DFT results

r²SCAN gives trigonal BaYCu$_{2}$Ge$_{2}$ in P-3m1 a formation energy of -0.62 eV/atom. PET-OMat-S (machine-learned potential) predicts that monoclinic AgCd$_{2}$SbSe$_{4}$ in Cm has a formation energy of -0.35 eV/atom. GGA-PBEsol gives tetragonal CdB$_{2}$Te$_{4}$ in I422 a formation energy of 0.25 eV/atom. r²SCAN predicts that monoclinic Cu$_{2}$VTe$_{3}$Se in Cm (remark: doubtful: it includes the strain energy of another functional's geometry) has a formation energy of -0.29 eV/atom. PBEsol+D3(BJ) predicts that orthorhombic MgCd$_{2}$Zn$_{2}$O$_{5}$ in C222$_{1}$ (remark: doubtful: it includes the strain energy of another functional's geometry) has a formation energy of -1.49 eV/atom. r²SCAN+rVV10 predicts that tetragonal ordered CdSe$_{0.5}$Te$_{0.5}$ in P4/nmm has a formation energy of -0.49 eV/atom. HSE gives rhombohedral ordered Zn$_{0.25}$Hg$_{0.75}$S in R3m a formation energy of -0.37 eV/atom. RPA@r²SCAN gives cubic TiTcPtAl in F-43m a formation energy of -0.88 eV/atom. MS-B86bl predicts that rhombohedral Zr$_{6}$CSb in R-3 has a formation energy of -0.45 eV/atom. GGA-PBEsol predicts that orthorhombic IrCoNi$_{2}$Al$_{4}$ in Fmmm has a formation energy of -0.71 eV/atom. GGA-PBEsol predicts that hexagonal MgIn$_{2}$SnO$_{6}$ in P-6m2 has a formation energy of -1.76 eV/atom. GGA-PBEsol predicts that trigonal Mg$_{5}$HgSe$_{3}$Te$_{3}$ in P3m1 has a formation energy of -0.84 eV/atom. r²SCAN predicts that tetragonal Zn$_{4}$SSe$_{2}$Te in P-4m2 has a formation energy of -0.78 eV/atom. PET-MAD-S 1.6 (machine-learned potential) gives tetragonal W$_{5}$Nb in P4/mmm a formation energy of -0.02 eV/atom. Experiment gives NiSn (phase not stated) a formation enthalpy of -62.7 kJ/mol (298 K). MACE-MPA-0 (machine-learned potential) gives monoclinic NiSn in C2/m a formation energy of -0.24 eV/atom. r²SCAN+rVV10 gives tetragonal Ti$_{2}$Ru$_{2}$CoCuAl$_{2}$ in I-4 a formation energy of -0.65 eV/atom.